DFT results

When LaBiScAlO6 (space group I-4) is calculated with PBE0 (remark: doubtful: it includes the strain energy of another functional's geometry), the energy of mixing from La2ScAlO6 and Bi2ScAlO6 in the I4/m structure is -3.852 meV/atom.